Calculated properties

AM05 run on BiBaSe2F (P4/nmm), +1.5% uniaxial strain along [110] finished: electron effective mass m* = 0.15 m₀
WC run on PtRu7 (Fmm2), -2% uniaxial strain along [010] finished: mean density of states in a window of roughly ±0.2 eV centred on E_F = 0.870 states/eV per atom
HSE06 run on MnCr2TaO8 (Cm) (remark: doubtful) finished: calculated bandgap energy = 1.02 eV
rev-vdW-DF2 run on Hf3ZrS5Se3 (P3m1) finished: volume per atom = 23.1 Å^3/atom
r²SCAN+D3(BJ) run on C6H6Ga2F2O4 (P-1) finished: formation enthalpy = -0.85 eV atom⁻¹
SevenNet-0 (machine-learned potential) run on Ag2BaGeSSe3 (Cm) (remark: without LO-TO splitting) finished: highest phonon wavenumber at q = 0 (without LO–TO splitting) = 325 1/cm
PET-OMat-S (machine-learned potential) run on MgW5Se8 (F-43m) finished: volume per atom = 21.8 Å^3/atom
rev-vdW-DF2 run on TiHf4Se5Te5 (P3m1), +1.5% uniaxial strain along [1-100] finished: volume per atom = 26.9 Å^3/atom
HSE06 run on TiHgCu2Se2Te2 (C2) (remark: doubtful: it includes the strain energy of another functional's geometry) finished: formation enthalpy = -0.49 eV atom⁻¹
PBEsol run on Fe4Pt4Ni (I4/mmm), at 16 GPa finished: mean density of states in a window of roughly ±0.2 eV centred on E_F = 1.053 states/eV per atom, spin polarization near the Fermi level = -30.85 %, largest atomic spin magnetic moment = 2.724 μ_B
r2SCAN run on RhCo4NiGa2 (R-3m) finished: mass density = 9.362 g cm⁻³, avg. NN distance r_NN = 2.448 angstrom, unit-cell edge length a = 4.067 angstrom, unit-cell edge length c = 19.94 angstrom, average distance from the Rh site to its 8 nearest neighbors = 2.513 angstrom
r2SCAN run on SnCl2F (I4/mmm), at 2 GPa finished: volume per atom = 28.2 Å^3/atom
PET-MAD-S 1.6 (machine-learned potential) run on Mg2CdSe2Te (Cmc21) finished: bulk modulus B_0 = 44 GPa
PBEsol run on GaInY2C2O2 (P3m1) finished: electron effective mass m* = 0.66 m₀
PET-OMat-S (machine-learned potential) run on Hf3Y4 (I4/mmm) finished: Voigt–Reuss–Hill shear modulus = 22.08 GPa, Hill-averaged Young's modulus = 57.96 GPa, C11 = 93.08 GPa, C12 = 18.19 GPa, C13 = 42.74 GPa, C33 = 69.88 GPa
PET-OMat-S (machine-learned potential) run on Hf2Co2Pt (P4/mbm) finished: Voigt–Reuss–Hill shear modulus = 49.82 GPa, Hill-averaged Young's modulus = 136.7 GPa, C11 = 242.4 GPa, C12 = 156.0 GPa, C13 = 154.2 GPa, C33 = 197.5 GPa